Computed values

1. a-YAlHfON (16.2 at.% Y, 14.5 at.% Al, 11.9 at.% Hf, 32.1 at.% O and 25.2 at.% N): DFT (r2SCAN) (remark: a learned potential made the glass) εs 18.1
2. a-Al-Y-O (cation ratio Al:Y = 62:38): r2SCAN with HSE06's shift (remark: a learned potential made the glass) calculated Tauc optical gap 5.62 eV, index of refraction at 633 nm 1.803
3. amorphous indium zinc germanium oxide (Zn/(In+Zn+Ge) = 0.13, Ge/(In+Zn+Ge) = 0.12): r2SCAN with HSE06's shift (remark: a learned potential made the glass) index of refraction at 633 nm 2.092
4. amorphous Al89Hf6Zr5 oxide: DFT (r2SCAN) (remark: a learned potential made the glass) εs 9.79
5. a-Se-Ga-Ge (20 at.% Ga and 16 at.% Ge, balance Se): DFT (r2SCAN) (remark: a learned potential made the glass) εs 9.36
6. amorphous silicon phosphorus barium sodium oxide (P/(Si+P+Ba+Na) = 0.21, Ba/(Si+P+Ba+Na) = 0.06, Na/(Si+P+Ba+Na) = 0.05): r2SCAN with HSE06's shift (remark: a learned potential made the glass) calculated Tauc optical gap 6.86 eV, index of refraction at 633 nm 1.490
7. a-SiON (35 at.% Si, 55.3 at.% O and 9.8 at.% N): DFT (r2SCAN) (remark: a learned potential made the glass) εs 4.49
8. amorphous Ge41Se59: r2SCAN with HSE06's shift (remark: a learned potential made the glass) index of refraction at 1550 nm 2.873